{"compound": "amorphous InGaZnO4 (cooled at 270 K/ps)", "system": "O atom (bonded to 3 In and 1 Zn at 1.88 to 2.33 Å), defect-free, quenched sample 6", "method": "LAK on r2SCAN geometries", "remark": "such values missed their lab check; a learned potential made the glass", "quadrupole coupling C_Q of ¹⁷O [MHz]": 2.25}
{"compound": "gas-phase reaction Zr(N(CH3)2)4 + cyclo[NHSiH2NHSiH2] → Zr(cyclo[NSiH2NHSiH2])(N(CH3)2)3 + HN(CH3)2", "system": "second reactant: a molecular model of a silazane ring of two Si; surface modeled: silicon nitride", "method": "ωB97X-D3(BJ)", "remark": "a structure keeps a stray imaginary mode", "H-N distance (reacting bond in the second reactant) [Å]": 1.00, "H-N Mayer bond order (reacting bond in the second reactant)": 0.96}
{"compound": "gas-phase reaction Rh(MeCp)(C4H6) → Rh(C4H6) + MeCp", "system": "C4H6: butadiene", "method": "ωB97M-V//PBE0-D3(BJ)", "remark": "not checked against measurements; unsure, as CCSD(T) disagrees", "bond dissociation enthalpy at 298 K [kJ/mol]": 415.1, "Gibbs energy of reaction at 298 K and 1 bar [kJ/mol]": 350, "Gibbs energy of reaction at 500 K and 1 bar [kJ/mol]": 304, "Gibbs energy of reaction at 700 K and 1 bar [kJ/mol]": 260}
{"compound": "adsorbed CH2CHC(O)CCHC on Mo(110)", "method": "r2SCAN+rVV10//rev-vdW-DF2", "remark": "the same calculation in rev-vdW-DF2 missed its lab check", "formation energy (against CH4(g), H2O(g) and H2(g)) [eV]": 5.07}
{"compound": "the gas-phase protolysis Ga(C2H5)3 + HI → Ga(C2H5)2I + C2H6", "method": "transition-state theory with Eckart tunneling on r2SCAN-D4//ωB97X-D3(BJ)", "remark": "the same calculation in ωB97M-V missed its lab check on rates", "log10 of the rate constant in cm³ molecule⁻¹ s⁻¹ (100 °C, high-pressure limit)": -12.4, "log10 of the rate constant in cm³ molecule⁻¹ s⁻¹ (200 °C, high-pressure limit)": -12.7, "log10 of the rate constant in cm³ molecule⁻¹ s⁻¹ (300 °C, high-pressure limit)": -12.8, "log10 of the rate constant in cm³ molecule⁻¹ s⁻¹ (400 °C, high-pressure limit)": -12.8}
{"compound": "the aqueous cleavage of the Sc-O bond of Sc(OH)2(H2O)-OSc(OH)2(H2O) (a cluster model of Sc2O3) by F⁻", "system": "3 further explicit waters, etchant at 1 mol/L, a path on which the metal first binds the new group", "method": "LC-ωPBE-D3(BJ)/SMD//B3LYP-D4", "remark": "this method missed its lab check; the change with temperature is unreliable; the metal has fewer neighbors than in many solids, so may react far more easily than its film; the metal may hold too few waters; ωB97M-V's barriers on metals are below measured ones; forms with a further bridge, which can be much lower, were left out", "log10 of the Eyring rate per bond in s⁻¹ (80 °C, 1 mol/L of etchant)": 5.9}
{"compound": "amorphous indium zinc oxide with an atomic In:Zn ratio of 1:5", "system": "O atom (bonded to 2 In and 2 Zn; 2.90 Å from the defect) at an O vacancy holding one H (charge -1; as H on metal; the missing O was bonded to 4 Zn; nearest metals Zn at 1.8 Å, Zn at 1.9 Å, Zn at 2.4 Å, Zn at 2.6 Å and Zn at 3.2 Å)", "method": "LAK on r2SCAN geometries", "remark": "such values missed their lab check; a learned potential made the glass; it may ionize in a larger cell; metals trap two of the electrons, and in HSE06 such forms are almost never as stable as charge +1; the sign means little, as η is near 1", "quadrupole coupling C_Q of ¹⁷O [MHz]": 2.09}
{"compound": "amorphous 10:1:1 indium-gallium-zinc oxide", "system": "H atom (neighbours In at 1.85 Å (which has 4 O), Zn at 1.87 Å (4 O), In at 2.34 Å (3 O); nearest O at 2.42 and 2.47 Å) at an O vacancy holding one H (charge -1; as H on metal; the missing O was bonded to 3 In and 1 Zn; nearest metals In at 1.7 Å, In at 2.0 Å, In at 2.3 Å, In at 3.5 Å and In at 3.9 Å)", "method": "LAK on r2SCAN geometries", "remark": "such values missed their lab check, which had only other elements; a learned potential made the glass; it may ionize in a larger cell; metals trap two of the electrons, and in HSE06 such forms are almost never as stable as charge +1", "quadrupole coupling C_Q of ²H [MHz]": -0.038, "field-gradient asymmetry η": 0.88}
{"compound": "cubic Y2O3", "space_group": "Ia-3", "system": "oxygen–yttrium divacancy (V_{O}–V_{Y}), charge-state-specific ground-state geometry", "method": "hybrid DFT (HSE06)", "remark": "the supercell may bias an open shell's anisotropy; not checked against measurements", "lowest principal value of the elastic dipole (positive if it expands the crystal) (charge -2, Fermi level at the valence band top) [eV]": 5.5, "middle principal value of the elastic dipole (positive if it expands the crystal) (charge -2, Fermi level at the valence band top) [eV]": 7.7, "highest principal value of the elastic dipole (positive if it expands the crystal) (charge -2, Fermi level at the valence band top) [eV]": 15.4}
{"compound": "gaseous SiF2(OH)", "system": "name: difluoro(hydroxo)silicon", "method": "binary-encounter-Bethe (BEB) theory on Hartree-Fock orbitals with an ωB97M-V threshold", "remark": "not checked against measurements", "total electron-impact ionization cross section at 10 eV [Å²]": 0.0280, "total electron-impact ionization cross section at 12 eV [Å²]": 0.177, "total electron-impact ionization cross section at 15 eV [Å²]": 0.378, "total electron-impact ionization cross section at 20 eV [Å²]": 1.02, "total electron-impact ionization cross section at 30 eV [Å²]": 2.84, "total electron-impact ionization cross section at 50 eV [Å²]": 4.77}
{"compound": "reaction Ru(C6H6)(chd)(g) + 5/2 (CH3)3CNH2(g) → Ru(s) + 39/4 C2H4(g) + 5/2 HCN(g)", "system": "chd: 1,3-cyclohexadiene", "method": "ωB97M(2) with measured sublimation enthalpies", "remark": "the same calculation in ωB97M-V missed its lab check", "reaction enthalpy at 298 K [eV]": 10.10}
{"compound": "(111) surface of silicon with one Cl atop every top-layer Si atom", "system": "etch step (*Si)SiCl3 + HCl(g) → *SiH + SiCl4(g) (HCl breaking the last Si-Si back bond; once the site has reacted with 2 HCl), surface unit cell of 1.15 nm²", "method": "r2SCAN+rVV10", "remark": "includes the strain of a crowded layer", "zero-point correction to the adsorption energy before reaction [eV]": 0.02, "zero-point correction to the reaction energy (from the separated reactants to the separated products) [eV]": 0.05}
{"compound": "α-GaN", "system": "O–vacancy defect pair (O_{N}–V_{Ga}), charge -1, spin 1/2, about C1 symmetry, nucleus: Ga with 4 N at 1.95 to 1.96 Å, 3.49 Å from the atom with the most spin", "method": "hybrid DFT (HSE06)", "remark": "the isotropic part lacks core polarization", "principal ⁶⁹Ga hyperfine value (smallest in size) [MHz]": -6.38, "principal ⁶⁹Ga hyperfine value (middle in size) [MHz]": -7.61, "principal ⁶⁹Ga hyperfine value (largest in size) [MHz]": -7.96}
{"compound": "amorphous 3:1:1 indium-gallium-zinc oxide", "system": "O atom (neighbours In at 2.11 Å (which has 5 O), In at 2.14 Å (6 O), In at 2.18 Å (6 O), In at 2.31 Å (4 O); 2.59 Å from the defect) at an O vacancy (charge 0; the missing O was bonded to 4 In; nearest metals In at 1.9 Å, In at 2.0 Å, In at 2.6 Å, In at 2.6 Å and In at 3.6 Å)", "method": "DFT (r2SCAN)", "remark": "such values missed their lab check; a learned potential made the glass", "quadrupole coupling C_Q of ¹⁷O [MHz]": -2.11, "field-gradient asymmetry η": 0.71}
{"compound": "hydroxylated wurtzite ZnO(0001) (5.6 bridging OH/nm²)", "system": "surface Zn atom (bonded to 3 O, and to O of the adsorbate; 1.4 Å below the adsorbate-free surface's top heavy atom) beside the adsorbed product of the step O-H* + MoO2Cl2 → O-MoO2Cl* + HCl, coverage 0.92 × 10¹⁴ cm⁻²", "method": "r2SCAN ΔSCF on r2SCAN+rVV10 geometries", "remark": "its lab check passed, but had no case like this; the slab has an unscreened polarization field; the slab's own field lowers the top's lines by roughly 0.2 eV against the substrate's; its calibration, in a metal, may not carry over; the product may have lower forms", "core-level Zn 2p3/2 binding energy (from the vacuum level of the adsorbate-free surface, calibrated to one measured line) [eV]": 1024.35}
{"compound": "clean TiN(100)", "system": "reaction ZnEt2 → C4H9Zn* + H* (by C-H scission, with the H going to the surface's N; ZnEt2 = diethylzinc), 1.16 nm² supercell, gas pressure 10 Pa", "method": "transition-state theory on rev-vdW-DF2//r2SCAN+rVV10", "remark": "this method missed its lab check on sticking probabilities; the product can fall back, so it assumes a further step that takes 1 s; the product is barely a minimum; with estimated vibrations", "log10 of the net rate per site in s⁻¹, ignoring competing reactions (150 °C)": -18.0, "log10 of the net rate per site in s⁻¹, ignoring competing reactions (250 °C)": -17.2, "log10 of the net rate per site in s⁻¹, ignoring competing reactions (350 °C)": -16.6, "log10 of the net rate per site in s⁻¹, ignoring competing reactions (450 °C)": -16.1}